Compound & Space group & Case & Theory & Remark & Offset ΔQ of the potential energy curve minima for charge states +1 and 0 [amu^½ Å] & Peak atomic displacement for the +1/0 charge-state pair [Å] \\
\hline
HfO2 & Pca21 & Mg on Hf's site, net spin 1 μB at charge +1 and 0 μB at charge 0, in a metastable form at charge 0 & HISS & the same atoms are lower as another defect & 3.24 & 0.18 \\